First-principles data

| formula | case | functional | remark | result |
|---|---|---|---|---|
| Ir(CF3C(O)CC(CF3)O)(CO)2 adsorbed on Ir(100) | - | rev-vdW-DF2 | - | adsorbate net charge from Bader charge analysis -0.86 e; work function change upon adsorption at one adsorbate per 1.86 nm² 0.15 eV; highest harmonic wavenumber of the adsorbate 2034 1/cm |
| MoOCl4 adsorbed on Mo(321) with an Si precoverage of 5.4 nm⁻² | 1.11 nm² cell | rev-vdW-DF2 | it may split as it lands | adsorbate net charge from Bader charge analysis -2.17 e; Δφ on adsorption 0.80 eV; highest harmonic wavenumber of the adsorbate 559 1/cm |
| HNMe2 adsorbed on GaN(10-10), with one F on each top Ga and one H on each top N | coverage 1.01 per nm², intact | r²SCAN+rVV10 | - | Q_Bader(adsorbate), net 0.12 e; shift in the local vacuum level above the surface upon adsorption -0.79 eV |
| CH3CH2I adsorbed on Ru(0001) with an O precoverage of 9.8 nm⁻² | 1.02 nm² cell | rev-vdW-DF2 | - | adsorbate net charge from Bader charge analysis 0.32 e; Δφ on adsorption -1.20 eV; highest harmonic wavenumber of the adsorbate 3079 1/cm |